Calculated properties

Within r2SCAN+rVV10, aluminum and tantalum co-doped o-Hf0.5Zr0.5O2 (Pbcn), dopant contents 6.25% Al and 6.25% Ta of cation sites (clamped to the polar phase's (001) plane at -2% biaxial strain, in its own lowest orientation, one quasi-random Hf14Zr14Al2Ta2O64 cell) is found to have an effective coordination number (ECN) of Ta of 5.8, an average bond distance of Ta to its bonded neighbors of 1.980 Å, an effective coordination number (ECN) of O of 2.9 and an average bond distance of O to its bonded neighbors of 2.064 Å.

Bi on Ge's site next to a vacancy of Ge in diamond-cubic Ge [Fd-3m] (at the measured lattice, charge 0, spin 1/2, about Cs symmetry, nucleus: Ge with 4 Ge at 2.45 to 2.48 Å, 4.2 Å from the atom with the most spin, mean of 2 alike) was studied in HSE06 (remark: probably depends on the cell's size; sensitive to the k-mesh; rough, as it's sensitive to the k-mesh; the isotropic part lacks core polarization), where its smallest-magnitude principal value of the ⁷³Ge hyperfine tensor equals -2.03 MHz, its germanium-73 hyperfine tensor eigenvalue with the middle absolute value equals -2.19 MHz and its ⁷³Ge A-tensor eigenvalue of largest magnitude equals -6.47 MHz.

An O atom (bonded to 3 In; 2.86 Å from the defect) at an O vacancy holding two H (charge 0; as two H on metals; the missing O was bonded to 2 In and 2 Zn; nearest metals Zn at 1.9 Å, In at 2.4 Å, Zn at 2.6 Å, In at 2.8 Å and Zn at 3.0 Å) in indium zinc oxide (amorphous, 1 In per 2 Zn) was studied in r²SCAN (remark: such values missed their lab check; a learned potential made the glass), where its ¹⁷O quadrupolar coupling constant C_Q equals 4.98 MHz and its quadrupolar asymmetry parameter η_Q equals 0.24.

Within HSE06 on r2SCAN geometries, a Ga atom (neighbours O at 1.79, 1.83 and 1.87 Å; H at 1.64 Å; nearest metal Ga at 3.04 Å; 1.64 Å from the defect) at an O vacancy holding one H (charge +1; as H on metal; the missing O was bonded to 1 In and 2 Ga; nearest metals Ga at 1.7 Å, Ga at 1.8 Å, In at 2.6 Å, Ga at 3.3 Å and In at 3.7 Å) in amorphous In-Ga oxide (In:Ga = 1:5) (remark: such values missed their lab check; a learned potential made the glass; the sign means little, as η is near 1) is found to have a nuclear quadrupole coupling constant C_Q of ⁷¹Ga of -12.0 MHz and a quadrupolar asymmetry parameter η_Q of 0.98.

Mo in place of one Ti atom 4.5 Å below the Si-terminated C49-TiSi2(021) surface (axes a < c < b) was studied in rev-vdW-DF2 (remark: the real surface would probably be partly covered by its own adatoms), where its Mo z-coordinate relative to the top atoms of the clean slab (positive towards vacuum) equals -4.46 Å, its Mo displacement from the ideal lattice site equals 0.05 Å, its distance between Mo and the closest Si atom equals 2.58 Å, its net charge on molybdenum (Bader partitioning) equals 0.22 e and its max. host atom displacement equals 0.05 Å.

Within r2SCAN-D4//ωB97X-D3(BJ), the reaction of SiH2I2 with (CH3)3CNH2 to form SiH2INHC(CH3)3 and HI in the gas phase is found to have a ΔH_rxn at 298 K of 10.3 kJ mol⁻¹.

a bilayer of WSSe (Se-W-S from the bottom) on WSSe (S-W-Se from the bottom) in AbA BcB stacking (under a vertical pressure of 1 GPa, sites lettered from the bottom, anions in capitals) was studied in HSE06-D3(BJ) on r2SCAN+rVV10 geometries (remark: not checked against measurements), where its potential step ΔV (upper minus lower vacuum) equals -45.0 mV.

Within r²SCAN, one impact of a neutral 75 eV Ar atom on fluorine-terminated silicon (100) in the 2×1 reconstruction (one F at each end of every dimer) (incident along the normal, aimed at a point 0.1 Å from the highest atom, which is F, on a line that passes 0.11 Å from F 1.5 Å above the top and 0.60 Å from Si at the top, slab at 0 K) (remark: not checked against measurements; an atom ended towards the impact's periodic image; the slab is thin for this impact; not converged with the k-mesh; one trajectory, not a mean) is found to have a net energy change of the relaxed slab plus any departed species at rest, relative to the pristine slab and the free projectile of 17.50 eV.

Within r²SCAN, F at the coincidence interface of Cu(111) with N-terminated WC-type TaN(0001) (one solute atom per 0.66 nm², matched at 4:3 surface cells, rotated by 30°, TaN strained by -0.6% and -0.6%) (remark: not checked against measurements; an idealized interface, with no sites tried inside the TaN; the fracture surfaces are metastable; the host has moments that may be an artifact) is found to have a solute free-surface segregation energy, TaN fracture surface vs bulk Cu substitutional site (negative if favourable) of -4.99 eV.

The reaction Si-Si + CH3OH → Si-OCH3 + H-Si of one molecule with one Si-Si bond in hydrogenated amorphous silicon (a-Si:H) containing 10% hydrogen (H12Si108 supercell) (at one 2.36 Å bond picked as typical, with the attacked Si bonded to 4 Si, and the leaving Si to 4 Si at angles of 88°, 102° and 111° to the bond) was studied in rev-vdW-DF2 on r2SCAN+rVV10 geometries (remark: barely checked against measurements; a learned potential made the glass; probably about 0.2 eV too low, to judge by coupled cluster on molecules; the highest of 3 saddles), where its activation energy E_a from the lowest-energy pre-reaction state at the bond equals 2.83 eV.

the reaction CCHCHCCHC* → CCHCHC* + CHC* on Al/Ru-terminated RuAl(110) was studied in rev-vdW-DF2 (remark: this method missed its lab check), where its reaction barrier measured from the adsorbed reactant equals 1.15 eV.

gaseous Te2 (name: ditellurium) was studied in binary-encounter-Bethe (BEB) theory on Hartree-Fock orbitals with an ωB97M-V threshold (remark: not checked against measurements; its ionization threshold is unsure), where its Maxwellian electron-impact ionization rate coefficient at T_e = 2 eV equals 1.3e-15 m³/s and its Maxwellian electron-impact ionization rate coefficient at T_e = 3 eV equals 7.2e-15 m³/s.